LAK on r2SCAN geometries gives a Ga atom (bonded to 5 O; 3.99 Å from the defect) at interstitial H (charge -1; as H on metal; nearest metals Ga at 1.7 Å, Zn at 1.7 Å, Ga at 3.0 Å, Ga at 3.1 Å and Ga at 3.2 Å) in gallium zinc oxide (amorphous, 5 Ga per 1 Zn) (remark: such values missed their lab check; a learned potential made the glass; usually not the lowest form at this charge; includes a lasting rearrangement of the glass) a gallium-71 quadrupolar coupling C_Q of 15.0 MHz.
HSE06 on r2SCAN geometries gives a Ga atom (with a share of the trapped electrons; neighbours O at 1.89, 1.89 and 1.92 Å; nearest metal Ga at 2.51 Å; 1.46 Å from the defect) at an O vacancy (charge 0; the missing O was bonded to 2 Ga and 1 Zn; nearest metals Ga at 1.5 Å, Ga at 1.6 Å, Zn at 3.3 Å, Ga at 3.3 Å and Ga at 3.5 Å) in gallium zinc oxide (amorphous, 2 Ga per 1 Zn) (remark: such values missed their lab check; a learned potential made the glass) a gallium-71 quadrupolar coupling C_Q of -20.5 MHz and an asymmetry parameter η of the electric field gradient tensor of 0.72.
LAK on r2SCAN geometries predicts that a Ga atom (bonded to 4 O at 1.81 to 1.95 Å) (the lower in coupling of 2 such) in gallium zinc oxide (amorphous, 1 Ga per 1 Zn) (quenched structure 5, no defects) (remark: such values missed their lab check; a learned potential made the glass) has a gallium-71 quadrupolar coupling C_Q of -17.8 MHz.
LAK on r2SCAN geometries predicts that a Ga atom (bonded to 4 O at 1.81 to 1.92 Å) in indium gallium oxide (amorphous, 1 In per 5 Ga) (quenched structure 3, no defects) (remark: such values missed their lab check; a learned potential made the glass) has a gallium-71 quadrupolar coupling C_Q of -18.5 MHz.
HSE06 on r2SCAN geometries gives a Ga atom (bonded to 4 O; 3.53 Å from the defect) at interstitial H (charge +1; as a hydroxyl; nearest metals Ga at 2.4 Å, In at 2.7 Å, Ga at 3.0 Å, Zn at 3.1 Å and Ga at 3.4 Å) in amorphous multicomponent oxide with In, Ga and Zn cations in a mole ratio of 1:4:1 (remark: such values missed their lab check; a learned potential made the glass) a gallium-71 quadrupolar coupling C_Q of 32.6 MHz.
LAK on r2SCAN geometries gives a Ga atom (bonded to 4 O; 3.16 Å from the defect) at interstitial H (charge +1; as a hydroxyl; nearest metals Zn at 2.4 Å, Ga at 2.7 Å, Zn at 2.8 Å, Ga at 2.8 Å and Zn at 2.9 Å) in low-density a-InGaZnO<sub>4</sub> (ρ = 5.53 g/cm³) (remark: such values missed their lab check; a learned potential made the glass) a gallium-71 quadrupolar coupling C_Q of 14.9 MHz.
r2SCAN with semicore states gives a Ga atom (bonded to 6 O at 1.91 to 2.17 Å) in indium gallium oxide (amorphous, 1 In per 2 Ga) (quenched structure 4, no defects) (remark: such values missed their lab check; a learned potential made the glass) a gallium-71 quadrupolar coupling C_Q of -6.6 MHz.
HSE06 on r2SCAN geometries gives a Ga atom (neighbours O at 1.75, 1.79 and 1.83 Å; nearest metal Zn at 2.59 Å; 2.38 Å from the defect) at an O vacancy (charge +2; the missing O was bonded to 2 In and 1 Ga; nearest metals Ga at 2.4 Å, In at 2.4 Å, In at 2.4 Å, Zn at 3.0 Å and In at 3.6 Å) in amorphous multicomponent oxide with In, Ga and Zn cations in a mole ratio of 1:2:1 (remark: such values missed their lab check; a learned potential made the glass) a gallium-71 quadrupolar coupling C_Q of 58.0 MHz and an asymmetry parameter η of the electric field gradient tensor of 0.60.